monoclinic O2Zr, Mn at the Zr position (MnZr), charge 0, spin 3/2, about C1 symmetry, nucleus: Zr with 7 O at 2.06 to 2.28 Å, 3.3 Å from the atom with the most spin by HSE06 (remark: hardly checked against measurements for such a metal; the isotropic part is numerically unsure by about 3 MHz; the isotropic part lacks core polarization) -> ⁹¹Zr hyperfine interaction tensor eigenvalue closest to zero -2.66 MHz, zirconium-91 principal hyperfine coupling (intermediate in magnitude) -3.15 MHz, zirconium-91 principal hyperfine coupling (largest in magnitude) -4.28 MHz